Computed values

When the aqueous cleavage of the Si-O bond of C6H18O3Si3 (SMILES C[Si]1(C)O[Si](C)(C)[O:2][Si:1](C)(C)O1, between its mapped atoms) by OH⁻ (1 M etchant, 3 more waters treated explicitly, associative channel) is calculated with PBE0-D3(BJ)/SMD//B3LYP-D4 (remark: this method missed its lab check; the change with temperature is unreliable), the log₁₀(k_TST/s⁻¹) per bond (80 °C, [etchant] = 1 M) is 0.3.
When the breaking of the Si-N bond by OH⁻(aq) in SiN_x modeled as the cluster Si(OH)₃-NH₂ (1 further explicit water, etchant at 1 mol/L, associative path) is calculated with LC-ωPBE-D3(BJ)/SMD//B3LYP-D4 (remark: this method missed its lab check; the change with temperature is unreliable; with so few waters the separated reactants lie too high, so the etchant seems too reactive; ωB97M-V's Si-N barriers are far below those from measured etch rates), the log₁₀(k_TST/s⁻¹) per bond (80 °C, [etchant] = 1 M) is 5.4.
We ran DLPNO-CCSD(T)/CBS//B3LYP-D4 plus ωB97M-V/SMD solvation on the water-induced splitting of the Si–N linkage of Si(NH₂)₂F-NHSiH₃ (a molecular model of silicon nitride) in aqueous media (no further explicit waters, etchant at 1 mol/L, associative path) (remark: this method missed its lab check; the change with temperature is unreliable; probably overstates the barrier, as another protonated group would leave first; ωB97M-V's Si-N barriers are far below those from measured etch rates) and found that its log10 of the reaction rate per bond in 1/s from the Eyring equation for pure water at 80 °C is -4.7 and its log10 of the reaction rate per bond in 1/s from the Eyring equation for pure water at 160 °C is -1.5.
We ran ωB97M-V/C-PCM//B3LYP-D4 on the aqueous cleavage of the B-N bond of B(OH)2-NHB(NH2)2 (a cluster model of boron nitride) by HF2⁻ (1 M etchant, 3 more waters treated explicitly, associative channel) (remark: this method missed its lab check; the change with temperature is unreliable) and found that its log₁₀(k_TST/s⁻¹) per bond (80 °C, [etchant] = 1 M) is 0.3.
When Si–O hydrolysis (cluster: Si(OSiH₃)₂F-OSiH₃, model for: SiO₂, reagent and solvent: water) (extra explicit H2O: 3, medium: pure water, mechanism: associative) is calculated with r2SCAN-D4/SMD//B3LYP-D4 (remark: this method missed its lab check; the change with temperature is unreliable), the log10 of the reaction rate per bond in 1/s from the Eyring equation for pure water at 80 °C is 3.7 and the log10 of the reaction rate per bond in 1/s from the Eyring equation for pure water at 160 °C is 3.7.
We ran r2SCAN-D4/SMD//B3LYP-D4 on the aqueous cleavage of the Si-N bond of Si(NH2)3-NHSiH3 (a cluster model of silicon nitride) by water (helped by NH4⁺) (1 M etchant, 3 more waters treated explicitly, associative channel) (remark: this method missed its lab check; the change with temperature is unreliable; probably overstates the barrier, as another protonated group would leave first; ωB97M-V's Si-N barriers are far below those from measured etch rates) and found that its log₁₀(k_TST/s⁻¹) per bond (80 °C, [etchant] = 1 M) is 5.7.
We ran ωB97M-V/C-PCM//B3LYP-D4 on the aqueous cleavage of the Hf-O bond of Hf(OH)3-OZr(OH)3 (a cluster model of doped or mixed HfO2) by HF2⁻ (3 extra explicit H2O, [etchant] = 1 M, incoming ligand coordinates to the metal first) (remark: this method missed its lab check; the change with temperature is unreliable; the metal has fewer neighbors than in many solids, so may react far more easily than its film; the metal may hold too few waters; ωB97M-V's barriers on metals are below measured ones; forms with a further bridge, which can be much lower, were left out) and found that its log₁₀(k_TST/s⁻¹) per bond (80 °C, [etchant] = 1 M) is 2.3.
When aqueous-phase HF attack cleaving the B–O linkage of a B(OH)₂-OSi(OH)₃ cluster representing borosilicate glass (1 M etchant, 3 more waters treated explicitly, associative channel) is calculated with DLPNO-CCSD(T)/CBS//B3LYP-D4 plus ωB97M-V/SMD solvation (remark: this method missed its lab check; the change with temperature is unreliable), the log₁₀(k_TST/s⁻¹) per bond (80 °C, [etchant] = 1 M) is 2.3.
We ran r2SCAN-D4/SMD//B3LYP-D4 on the aqueous oxidation of the Ge-Ge bond of Ge(GeH3)(OH)2-GeH3 (a cluster model of germanium) by peracetic acid with HF (extra explicit H2O: 3, etchant: 1 M and preassociated, oxidation: multistep) (remark: this method missed its lab check; the change with temperature is unreliable; B3LYP-D4 and ωB97M-V disagree, so the saddle may be misplaced; ωB97M-V's barriers for Ge and SiGe are far above those from measured etch rates) and found that its per-bond log10 TST rate (rate in s⁻¹) for 1 M preassociated etchant at T = 80 °C is 3.5.
We ran r2SCAN-D4/SMD//B3LYP-D4 on the aqueous cleavage of the Si-N bond of Si(NH2)2(OH)-NHSiH3 (a cluster model of silicon nitride) by H2O2 (keeping its O-O bond) (1 M etchant, 3 more waters treated explicitly, associative channel) (remark: this method missed its lab check; the change with temperature is unreliable; ωB97M-V's Si-N barriers are far below those from measured etch rates) and found that its log₁₀(k_TST/s⁻¹) per bond (80 °C, [etchant] = 1 M) is 3.5.
When the aqueous cleavage of the B-N bond of B(OH)2-NHBH2 (a cluster model of boron nitride) by HF2⁻ (1 M etchant, 3 more waters treated explicitly, associative channel) is calculated with r2SCAN-D4/SMD//B3LYP-D4 (remark: this method missed its lab check; the change with temperature is unreliable), the log₁₀(k_TST/s⁻¹) per bond (80 °C, [etchant] = 1 M) is 3.0.
When the aqueous silicon nitride etch step in which water breaks the Si-N bond of the model cluster Si(NH₂)₃-NHSiH₃ with the help of F⁻ (1 M etchant, 3 more waters treated explicitly, associative channel) is calculated with LC-ωPBE-D3(BJ)/SMD//B3LYP-D4 (remark: this method missed its lab check; the change with temperature is unreliable; ωB97M-V's Si-N barriers are far below those from measured etch rates), the log₁₀(k_TST/s⁻¹) per bond (80 °C, [etchant] = 1 M) is -1.1.
We ran LC-ωPBE-D3(BJ)/SMD//B3LYP-D4 on the Ge wet-etch step modeled by Ge-Ge cleavage of the Ge(OH)₃-GeH₃ cluster with HF in water (1 M etchant, 3 more waters treated explicitly, associative channel) (remark: this method missed its lab check; the change with temperature is unreliable; ωB97M-V's barriers for Ge and SiGe are far above those from measured etch rates) and found that its log₁₀(k_TST/s⁻¹) per bond (80 °C, [etchant] = 1 M) is -14.0.
We ran r2SCAN-D4/SMD//B3LYP-D4 on the aqueous cleavage of the Ge-Ge bond of GeH2F-GeH3 (a cluster model of germanium) by F⁻ (3 further explicit waters, etchant at 1 mol/L, direct path with no adduct) (remark: this method missed its lab check; the change with temperature is unreliable; ωB97M-V's barriers for Ge and SiGe are far above those from measured etch rates) and found that its log₁₀(k_TST/s⁻¹) per bond (80 °C, [etchant] = 1 M) is -6.6.
We ran LC-ωPBE-D3(BJ)/SMD//B3LYP-D4 on the aqueous cleavage of the Zn-O bond of Zn(OH)(H2O)2-OSn(OH)3 (a cluster model of an oxide of In, Ga, Zn or Sn, such as IGZO or ITO) by acid hydrolysis with H3O⁺ (with 3 extra water molecules treated explicitly, 1 mol L⁻¹ etchant, via hydrolysis) (remark: this method missed its lab check; the change with temperature is unreliable; a structure keeps a stray imaginary mode; the metal has fewer neighbors than in many solids, so may react far more easily than its film; the metal may hold too few waters; ωB97M-V's barriers on metals are below measured ones; forms with a further bridge, which can be much lower, were left out) and found that its log₁₀(k_TST/s⁻¹) per bond (80 °C, [etchant] = 1 M) is 7.5 and its log₁₀(k_TST/s⁻¹) per bond (160 °C, [etchant] = 1 M) is 8.1.
When the aqueous cleavage of the In-O bond of In(OH)2(H2O)-OGa(OH)2(H2O) (a cluster model of an oxide of In, Ga, Zn or Sn, such as IGZO or ITO) by H2O2 (keeping its O-O bond) (3 extra explicit H2O, [etchant] = 1 M, incoming ligand coordinates to the metal first) is calculated with r2SCAN-D4/SMD//B3LYP-D4 (remark: this method missed its lab check; the change with temperature is unreliable; the metal has fewer neighbors than in many solids, so may react far more easily than its film; the metal may hold too few waters; ωB97M-V's barriers on metals are below measured ones; forms with a further bridge, which can be much lower, were left out), the log₁₀(k_TST/s⁻¹) per bond (80 °C, [etchant] = 1 M) is 6.5.